{"formula": "O", "sg": "No. 136", "case": "at a pressure of 1.5 GPa", "xc": "HSE06+D3", "remark": "doubtful: two programs disagree under rVV10", "minimum optical phonon frequency ω_min at the Γ point (imaginary modes negative) [cm^-1]": 15.56}
{"formula": "MnNiCu2", "sg": "No. 119", "xc": "MACE-MPA-0 (machine-learned potential)", "bulk elastic modulus [GPa]": 144}
{"formula": "L10 NiFe", "sg": "P4/mmm", "xc": "MS1", "mean density of states in a window of roughly ±0.2 eV centred on EF [states/eV per atom]": 0.602, "mean Fermi velocity ⟨vF⟩ [10⁵ m/s]": 5.103, "degree of spin polarisation around EF [%]": -48.62, "largest local magnetic moment (spin contribution) [μ_B]": 2.794, "measured": "Fe0.5Ni0.5 (alloy, Fm-3m): ordered moment = 2.54 μB (single crystal, for Fe, 300 K, disordered, neutron scattering)"}
{"formula": "SrSnF6", "sg": "No. 149", "xc": "r²SCAN", "static dielectric constant κ": 6}